1. TaCoPtAl [F-43m]: r²SCAN density 13.01 g/cm³, mean distance to the nearest neighbour 2.676 Å, lattice constant a 6.179 Å, mean distance from the Ta site to its 8 nearest neighbours 2.676 Å
2. MoPt3Se5Te3 [P3m1]: r²SCAN+rVV10 density 8.728 g/cm³, mean distance to the nearest neighbour 2.593 Å, lattice constant a 3.741 Å, lattice constant c 22.90 Å, mean distance from the Mo site to its 6 nearest neighbours 2.762 Å
3. CoNi2Rh3Al6 [Pm]: r²SCAN density 7.145 g/cm³, mean distance to the nearest neighbour 2.503 Å, lattice constant a 6.593 Å, lattice constant b 2.928 Å, lattice constant c 8.278 Å, β of the conventional cell 109.8 °
4. WSSe [P3m1], ordered P3m1 structure with 33% unlike-atom pairs: HSE06+D3 density 8.549 g/cm³, mean distance to the nearest neighbour 2.447 Å, lattice constant a 3.204 Å, lattice constant c 19.32 Å
5. SrPbZrVO6 [F-43m]: r²SCAN density 6.896 g/cm³, mean distance to the nearest neighbour 2.121 Å, lattice constant a 8.007 Å, mean distance from the Pb site to its 12 nearest neighbours 2.832 Å
6. MgRuO4 [I4_1/a]: r²SCAN density 4.951 g/cm³, mean distance to the nearest neighbour 1.858 Å, lattice constant a 4.881 Å, lattice constant c 10.66 Å, mean distance from the Mg site to its 8 nearest neighbours 2.226 Å
7. Ti5NbRu6 [Immm]: r²SCAN density 8.868 g/cm³, mean distance to the nearest neighbour 2.652 Å, lattice constant a 4.364 Å, lattice constant b 6.162 Å, lattice constant c 13.07 Å, mean distance from the Ru site to its 13 nearest neighbours 2.827 Å
8. C20F18 [C2]: HSE06+D3 density 2.188 g/cm³, mean distance to the nearest neighbour 1.341 Å, lattice constant a 14.04 Å, lattice constant b 5.103 Å, lattice constant c 13.68 Å, β of the conventional cell 115.7 °
9. GdCuSi [P4/nmm]: PBEsol density 7.592 g/cm³, mean distance to the nearest neighbour 2.624 Å, lattice constant a 4.064 Å, lattice constant c 6.592 Å, mean distance from the Gd site to its 9 nearest neighbours 2.960 Å
10. Sc4PtNi2Al [R-3m]: r²SCAN density 6.263 g/cm³, mean distance to the nearest neighbour 2.739 Å, lattice constant a 4.572 Å, lattice constant c 22.81 Å, mean distance from the Al site to its 14 nearest neighbours 2.962 Å
11. La6GeBi2 [Amm2]: r²SCAN density 7.405 g/cm³, mean distance to the nearest neighbour 3.171 Å, lattice constant a 4.551 Å, lattice constant b 15.13 Å, lattice constant c 8.623 Å, mean distance from the Bi site to its 9 nearest neighbours 3.461 Å
12. Ag2Cu4Pt [Imm2]: r²SCAN density 11.44 g/cm³, mean distance to the nearest neighbour 2.578 Å, lattice constant a 2.762 Å, lattice constant b 3.602 Å, mean distance from the Pt site to its 12 nearest neighbours 2.733 Å
13. TaCo [Immm]: r²SCAN density 14.07 g/cm³, mean distance to the nearest neighbour 2.489 Å, lattice constant a 3.303 Å, lattice constant b 3.784 Å, lattice constant c 13.59 Å, shortest distance from Co to another atom 2.480 Å
14. Cd2ZnO3 [P-3m1]: r²SCAN density 7.799 g/cm³, mean distance to the nearest neighbour 2.262 Å, lattice constant a 3.224 Å, lattice constant c 7.999 Å, mean distance from the Cd site to its 6 nearest neighbours 2.345 Å
15. Y5SiSe4 [I4/m]: r²SCAN density 5.395 g/cm³, mean distance to the nearest neighbour 2.834 Å, lattice constant a 9.177 Å, lattice constant c 5.764 Å, mean distance from the Si site to its 4 nearest neighbours 2.783 Å
16. GaIn4P2As3 [R3m]: r²SCAN density 5.165 g/cm³, mean distance to the nearest neighbour 2.537 Å, lattice constant a 4.199 Å, lattice constant c 51.52 Å, mean distance from the In site to its 4 nearest neighbours 2.593 Å
17. TiAs2O6F2 [P-3m1]: r²SCAN+D3(BJ) density 3.657 g/cm³, mean distance to the nearest neighbour 1.693 Å, lattice constant a 5.492 Å, mean distance from the As site to its 4 nearest neighbours 1.671 Å
18. Co2Pd2Ni3 [C2/m]: PBEsol density 10.26 g/cm³, mean distance to the nearest neighbour 2.493 Å, lattice constant a 8.093 Å, lattice constant b 3.564 Å, lattice constant c 5.758 Å, β of the conventional cell 99.10 °
19. VPt3 [Pmmn]: r²SCAN density 18.03 g/cm³, mean distance to the nearest neighbour 2.701 Å, lattice constant a 4.463 Å, lattice constant b 5.483 Å, lattice constant c 4.789 Å, mean distance from the V site to its 12 nearest neighbours 2.741 Å
20. Cd6MnTe7 [R3m]: r²SCAN density 5.520 g/cm³, mean distance to the nearest neighbour 2.820 Å, lattice constant a 4.625 Å, lattice constant c 79.06 Å, mean distance from the Mn site to its 4 nearest neighbours 2.774 Å
21. marcasite-type iridium pernitride: r²SCAN density 13.20 g/cm³, mean distance to the nearest neighbour 1.610 Å, lattice constant a 4.069 Å, lattice constant b 4.910 Å, lattice constant c 2.774 Å, mean distance from the Ir site to its 6 nearest neighbours 2.091 Å
22. WZr2S2Se4 [P3m1]: r²SCAN+D3(BJ) density 5.918 g/cm³, mean distance to the nearest neighbour 2.603 Å, lattice constant a 3.497 Å, lattice constant c 19.77 Å, mean distance from the Zr site to its 6 nearest neighbours 2.658 Å
23. IrPt [R-3m]: PBEsol density 22.12 g/cm³, mean distance to the nearest neighbour 2.729 Å, lattice constant a 2.750 Å, lattice constant c 13.31 Å, shortest distance from Pt to another atom 2.729 Å
24. BZO (BaZrO3) [R-3]: r²SCAN density 5.603 g/cm³, mean distance to the nearest neighbour 2.180 Å, lattice constant a 5.771 Å, lattice constant c 17.05 Å, mean distance from the Ba site to its 6 nearest neighbours 2.711 Å; vs lab value: BaZrO3 (Pm-3m): density 6.26 g/cm³ (pycnometry)
25. PdCrSe4 [P2/m], spins alternating (010) planes: rev-vdW-DF2 density 6.541 g/cm³, mean distance to the nearest neighbour 2.489 Å
26. AgZn2GaS2Se2 [Cm]: HSE06 density 4.885 g/cm³, mean distance to the nearest neighbour 2.369 Å, lattice constant a 14.59 Å, lattice constant b 3.946 Å, lattice constant c 7.011 Å, β of the conventional cell 116.7 °
27. LaY3Zn3Ga [R3m], ordered R3m structure with 25% unlike-atom pairs: r²SCAN density 5.891 g/cm³, mean distance to the nearest neighbour 3.071 Å, lattice constant a 5.099 Å, lattice constant c 50.44 Å
28. WReS4 [P-3m1]: r²SCAN+D3(BJ) density 7.730 g/cm³, mean distance to the nearest neighbour 2.396 Å, lattice constant a 3.187 Å, lattice constant c 24.33 Å, mean distance from the W site to its 6 nearest neighbours 2.410 Å
29. Ta2Ga [I4/mmm]: r²SCAN density 14.07 g/cm³, mean distance to the nearest neighbour 2.813 Å, lattice constant a 3.412 Å, lattice constant c 8.751 Å, mean distance from the Ga site to its 14 nearest neighbours 3.001 Å
30. Sc2Ni3MnGe4 [P-4m2]: PBEsol density 6.904 g/cm³, mean distance to the nearest neighbour 2.434 Å, lattice constant a 3.816 Å, lattice constant c 10.10 Å, mean distance from the Sc site to its 16 nearest neighbours 3.045 Å
31. Fr4MgP2 [R-3m]: r²SCAN density 4.786 g/cm³, mean distance to the nearest neighbour 3.140 Å, lattice constant a 6.400 Å, lattice constant c 28.71 Å, mean distance from the Mg site to its 2 nearest neighbours 2.381 Å
32. Ti6PdSn [P-3]: r²SCAN density 6.294 g/cm³, mean distance to the nearest neighbour 2.619 Å, lattice constant a 7.242 Å, lattice constant c 8.928 Å